{"formula": "Ag2CuSeO4", "sg": "P-1", "xc": "r2SCAN+rVV10", "density [g/cm³]": 6.50, "energy above competing phases [meV/atom]": 39, "cohesive energy [eV/atom]": 3.68}
{"formula": "KNaTiF6", "sg": "#19", "xc": "r2SCAN", "density [g/cm³]": 2.72, "energy above competing phases [meV/atom]": 17, "cohesive energy [eV/atom]": 4.80}
{"formula": "GeBN2Cl", "sg": "#1", "xc": "r2SCAN+rVV10", "density [g/cm³]": 2.84, "energy above competing phases [meV/atom]": 41, "cohesive energy [eV/atom]": 5.15}
{"formula": "CuHf2O5", "sg": "P-6m2", "xc": "r2SCAN", "density [g/cm³]": 7.27, "energy above competing phases [meV/atom]": 313, "cohesive energy [eV/atom]": 6.58, "states at Fermi level [per eV per atom]": 0.20}
{"formula": "LaSc3InN5", "sg": "#99", "xc": "r2SCAN", "density [g/cm³]": 5.19, "energy above competing phases [meV/atom]": 344, "cohesive energy [eV/atom]": 5.53, "states at Fermi level [per eV per atom]": 0.05}
{"formula": "V3Sn", "sg": "#63", "xc": "r2SCAN", "density [g/cm³]": 7.28, "cohesive energy [eV/atom]": 4.43, "states at Fermi level [per eV per atom]": 0.769}
{"formula": "Ti8Co2CuC8", "sg": "#67", "xc": "r2SCAN", "density [g/cm³]": 5.52, "energy above competing phases [meV/atom]": 62, "cohesive energy [eV/atom]": 6.64, "states at Fermi level [per eV per atom]": 0.21}
{"formula": "BaBi", "sg": "P63/mmc", "xc": "r2SCAN", "density [g/cm³]": 6.31, "cohesive energy [eV/atom]": 3.25, "states at Fermi level [per eV per atom]": 0.009}
{"formula": "GeSiS", "sg": "#63", "xc": "r2SCAN+rVV10", "density [g/cm³]": 3.36, "energy above competing phases [meV/atom]": 130, "cohesive energy [eV/atom]": 4.23}
{"formula": "Cu4Ti3O8", "sg": "#13", "xc": "r2SCAN", "density [g/cm³]": 4.85, "energy above competing phases [meV/atom]": 36, "cohesive energy [eV/atom]": 5.66}
{"formula": "Ca4TiSi4O14·5H2O", "sg": "P1", "xc": "r2SCAN+rVV10", "density [g/cm³]": 2.84, "cohesive energy [eV/atom]": 5.30}
{"formula": "Sb2TeS2", "sg": "#13", "xc": "optB86b-vdW", "density [g/cm³]": 5.18, "energy above competing phases [meV/atom]": 125}
{"formula": "H-form P4O10", "xc": "r2SCAN+rVV10", "density [g/cm³]": 2.47, "cohesive energy [eV/atom]": 5.15, "lab value": "density = 2.3 g/cm³ (H-form), cohesive energy = 4.9512 eV per atom (hexagonal, 0 K)"}
{"formula": "Ru3Au5", "sg": "#65", "xc": "r2SCAN", "density [g/cm³]": 16.32, "energy above competing phases [meV/atom]": 399, "cohesive energy [eV/atom]": 4.10, "states at Fermi level [per eV per atom]": 0.62}
{"formula": "Li2V3O5", "sg": "#12", "xc": "r2SCAN+U", "density [g/cm³]": 4.54, "energy above competing phases [meV/atom]": -9, "states at Fermi level [per eV per atom]": 0.07}
{"formula": "AgNOF4", "sg": "#14", "xc": "r2SCAN", "density [g/cm³]": 3.56, "energy above competing phases [meV/atom]": -56, "cohesive energy [eV/atom]": 2.91}
{"formula": "Cr2VO5", "sg": "#8", "xc": "r2SCAN+U", "density [g/cm³]": 4.47, "energy above competing phases [meV/atom]": 231}
{"formula": "CrRhSn2", "sg": "#166", "xc": "r2SCAN", "density [g/cm³]": 8.49, "energy above competing phases [meV/atom]": 34, "cohesive energy [eV/atom]": 4.13, "states at Fermi level [per eV per atom]": 0.29}
{"formula": "Sc2NbO5", "sg": "#1", "xc": "r2SCAN", "density [g/cm³]": 4.66, "energy above competing phases [meV/atom]": 89, "cohesive energy [eV/atom]": 6.98}
{"formula": "Ti3Nb2Mn5", "sg": "#164", "xc": "r2SCAN", "density [g/cm³]": 6.90, "cohesive energy [eV/atom]": 4.35, "states at Fermi level [per eV per atom]": 0.576}
{"formula": "Au4MoTe4", "sg": "P21", "xc": "r2SCAN+rVV10", "density [g/cm³]": 9.36, "energy above competing phases [meV/atom]": 81, "cohesive energy [eV/atom]": 3.53, "states at Fermi level [per eV per atom]": 0.01}
{"formula": "Nb2V4InSn", "sg": "#123", "xc": "r2SCAN", "density [g/cm³]": 7.71, "energy above competing phases [meV/atom]": 22, "cohesive energy [eV/atom]": 4.79, "states at Fermi level [per eV per atom]": 0.75}
{"formula": "AgGaSiO5", "sg": "#1", "xc": "r2SCAN", "density [g/cm³]": 4.29, "energy above competing phases [meV/atom]": 58, "cohesive energy [eV/atom]": 4.86, "states at Fermi level [per eV per atom]": 0.09}
{"formula": "Al2B5", "sg": "#63", "xc": "r2SCAN", "density [g/cm³]": 2.92, "energy above competing phases [meV/atom]": 26, "cohesive energy [eV/atom]": 5.48, "states at Fermi level [per eV per atom]": 0.15}